DFT results

crystal	space group	theory	bulk modulus [GPa]
Pb2PoS	R-3m, rhombohedral	r2SCAN+rVV10	50
(NO2)2Zr4(NO3)(PO4)2(OH)F10	P1, triclinic	r2SCAN	21
calcium iron titanium oxide CaFe3Ti4O12	Im-3, cubic	r2SCAN+U	217
potassium bismuth technetium oxide KBiTc2O6	R3, rhombohedral	r2SCAN	135
magnesium titanium vanadium nitride Mg4Ti3VN8	P6_3/mmc, hexagonal	r2SCAN	220
MgNiO(BO3)	P2_1/c, monoclinic	r2SCAN+U	150
Ba3P2F4	C222, orthorhombic	r2SCAN	48
molybdenum chromium silicide Mo2CrSi2	P4/mbm, tetragonal	r2SCAN	203